Simulation summary

one added water molecule (whole or as two hydroxyls) in amorphous InGaZnO4, at a site beside a void where it rests at charge 0 as two hydroxyls, with O bonded to Ga at 1.83 Å, Zn at 1.92 Å, and O bonded to Ga at 1.91 Å, In at 2.11 Å; DFT-HSE06 (remark: a learned potential made the glass; not checked against measurements, and a related check on crystals missed; one site in one model; includes a lasting rearrangement of the glass); energy as two hydroxyls less that as the whole molecule: -0.62 eV